According to optB88-vdW, a neutral Ge vacancy defect (next to 2 Ni, 4 Pt and 2 Ru) in Ge4NiPt4Ru (Amm2, no. 38) (30-atom host supercell) has a D(E) averaged from about 0.4 eV below to about 0.4 eV above EF of 0.479 states/eV per atom.